HSEsol predicts that NiO₃Sb in R3 has a magnetization M of 0.0 Bohr magnetons per atom.
r2SCANh gives CrO₄Ta in Pmn2₁ (spins alternating (001) planes) a magnetization M of 0.0 Bohr magnetons per atom.
PBEsol predicts that CrMnO₄ in Cmmm (-2.25% uniaxial strain along [100], other dimensions held) has a magnetization M of 0.1 Bohr magnetons per atom. Measurements on unstrained Mn0.5Cr0.5O2 (alloy, orthorhombically distorted rutile, CaCl2 type, Pnnm) find a saturation moment per atom of 0.107 μB.
PBE predicts that GeSc₂SiV₂ in P4mm has a magnetization M of 0.1 Bohr magnetons per atom.
PBE gives AsCr₃Hf₉W in P6₃/mmc a magnetization M of 0.0 Bohr magnetons per atom.
LAK predicts that FePtNi6 in P4/mmm has a magnetization M of 1.0 Bohr magnetons per atom.
PBEsol predicts that BiCr₂O₆Tl in Pmm2 (on the lattice of TlBiMo2O6) has a magnetization M of 0.4 Bohr magnetons per atom.
PBE+U predicts that BeCo2O4 in Fd-3m has a magnetization M of 0.0 Bohr magnetons per atom.
PBE predicts that GaMn in P4/mmm (on the lattice of TiGa) has a magnetization M of 1.6 Bohr magnetons per atom.
AM05 predicts that NiPt in R-3m (+4.5% shear strain between [0001] and [11-20]) has a magnetization M of 0.5 Bohr magnetons per atom. When unstrained NiPt (disordered, Fm-3m) is measured, the saturation moment per atom is 0.25 μB (disordered, vibrating sample magnetometer).
WC gives FeHSe₂ in Pnnm a magnetization M of 0.3 Bohr magnetons per atom.
PW91 predicts that a sheet of FeI2 (-2.4% biaxial strain in its plane) has a magnetization M of 1.3 Bohr magnetons per atom.
SCAN gives CoCu₂S₄Sn in Fmm2 a magnetization M of 0.0 Bohr magnetons per atom.
PBEsol predicts that CrNi₃ in R-3m (-3.6% biaxial strain in the (0001) plane, other dimensions held) has a magnetization M of 0.2 Bohr magnetons per atom.
LDA gives HfFeCoNi in Pmm2 a magnetization M of 0.9 Bohr magnetons per atom.
PBE predicts that Zr12Mn5Bi in Immm has a magnetization M of 0.0 Bohr magnetons per atom.
PBE predicts that C₃CrTa₂ in Immm has a magnetization M of 0.4 Bohr magnetons per atom.
RPBE gives HfO₆Pb₂Ru in I4/m a magnetization M of 0.2 Bohr magnetons per atom.
LDA predicts that Cu₃O₅Zn₂ in R-3m has a magnetization M of 0.0 Bohr magnetons per atom.
r2SCAN gives FeLiO₄S in Cmcm a magnetization M of 0.0 Bohr magnetons per atom.
rVV10 predicts that β-AuMn (remark: not the ground state) has a magnetization M of 2.0 Bohr magnetons per atom.
PBEsol gives Al₂Co₅Cu in P3m1 a magnetization M of 0.8 Bohr magnetons per atom.
PBE predicts that Co₈Ge₇Ni₈V₆ in Fm-3m has a magnetization M of 0.1 Bohr magnetons per atom.
SCAN predicts that AgAlCo₂ in P-6m2 has a magnetization M of 0.8 Bohr magnetons per atom.
PBEsol predicts that Bi₂FeO₆Sc in R3 (+3% biaxial strain in the (0001) plane, other dimensions held) has a magnetization M of 0.5 Bohr magnetons per atom.
PBE predicts that SnTe₄V in P2/m has a magnetization M of 0.2 Bohr magnetons per atom.
revPBE gives BFeNb in P-62m (remark: doubtful) a magnetization M of 0.1 Bohr magnetons per atom.
r2SCAN predicts that a nanosheet of CoO₂ has a magnetization M of 0.3 Bohr magnetons per atom.
PBE predicts that FeVZn₁₂ in Cmmm has a magnetization M of 0.3 Bohr magnetons per atom.
BLYP gives RuCo in Pm-3m a magnetization M of 0.8 Bohr magnetons per atom.
PBE+U gives CrKO₃Tl in Cmcm a magnetization M of 0.0 Bohr magnetons per atom.
WC predicts that CuO₃Zr in R3 (remark: not the ground state) has a magnetization M of 0.0 Bohr magnetons per atom.